Calculated properties

(La, Ta)-codoped t-Hf0.5Zr0.5O2 (P42/nmc) with dopants on 6.25% and 6.25% of cation sites, respectively, εxx = εyy = -2% referred to the polar phase's (001) plane, this phase's own lowest-energy orientation, one SQS realization, Hf14Zr14La2Ta2O64 by DFT-r2SCAN (remark: not checked against measurements; the tetragonal cell is distorted, and is tetragonal only on average) → mean optical dielectric constant 4.81
monoclinic (P21/c) Hf0.5Zr0.5O2 where Ta occupies 3.12% of the cation sites and N occupies 1.56% of the anion sites, σ = 0, single SQS configuration, Zr16Hf15TaO63N by DFT-PBEsol (remark: not checked against measurements) → mean optical dielectric constant 5.22
ZrO2 (polar orthorhombic, No. 29) doped with Gd and Ta on 6.25% and 6.25% of the cation sites respectively, σ = 0, single SQS configuration, Zr28Gd2Ta2O64 by DFT (LDA) (remark: not checked against measurements) → mean optical dielectric constant 5.50
La-substituted m-phase Hf0.5Zr0.5O2 (P21/c) with a La cation fraction of 18.8% and a compensating O-vacancy fraction of 4.69%, σ = 0, single SQS configuration, Hf13Zr13La6O61 by DFT-r2SCAN (remark: not checked against measurements; the monoclinic phase is strongly distorted) → mean optical dielectric constant 4.55
(Lu, Ta)-codoped t-HfO2 (P42/nmc) with dopants on 3.12% and 3.12% of cation sites, respectively, σ = 0, single SQS configuration, Hf30LuTaO64 by DFT (LDA) (remark: not checked against measurements; the cell is held, and may deform if free) → mean optical dielectric constant 5.23
polar orthorhombic (Pca21) Hf0.5Zr0.5O2 with Cr on 6.25% of the cation sites and compensating vacancies on 1.56% of the O sites, stress-free, one quasi-random Hf15Zr15Cr2O63 cell by DFT-PBEsol (remark: not checked against measurements) → mean optical dielectric constant 5.42
polar orthorhombic (Pca21) Hf0.5Zr0.5O2 with Mn on 9.38% of the cation sites and compensating vacancies on 4.69% of the O sites, stress-free, one quasi-random Zr15Hf14Mn3O61 cell by r2SCAN+rVV10 (remark: not checked against measurements) → mean optical dielectric constant 4.86
ZrO2 in the tetragonal P42/nmc phase with 37.5% cerium substitution on the cation sublattice, σ = 0, single SQS configuration, Zr20Ce12O64 by DFT (LDA) (remark: not checked against measurements) → mean optical dielectric constant 6.51
monoclinic (P21/c) ZrO2 with La on 6.25% of the cation sites, Si on 3.12% of the cation sites and compensating vacancies on 1.56% of the O sites, stress-free, one quasi-random Zr29La2SiO63 cell by DFT (LDA) (remark: not checked against measurements) → mean optical dielectric constant 5.16
Ce-doped t-HfO2 (P42/nmc) at 12.5% of cation sites, with dopants filling successive neighbouring cation planes perpendicular to the polar-phase b axis, σ = 0, Hf28Ce4O64 supercell by DFT-HSE06 (remark: not checked against measurements) → mean optical dielectric constant 4.62
Hf0.5Zr0.5O2:Mg (Pca2₁, 3.12% cation-site substitution, 1.56% of O sites vacant for charge balance), σ = 0, single SQS configuration, Zr16Hf15MgO63 by DFT-PBEsol (remark: not checked against measurements) → mean optical dielectric constant 5.25
(Al, Nb)-codoped t-HfO2 (P42/nmc) with dopants on 6.25% and 6.25% of cation sites, respectively, εxx = εyy = +2% referred to the polar phase's (001) plane, this phase's own lowest-energy orientation, one SQS realization, Hf28Al2Nb2O64 by DFT-r2SCAN (remark: not checked against measurements; the tetragonal cell is distorted, and is tetragonal only on average) → mean optical dielectric constant 4.59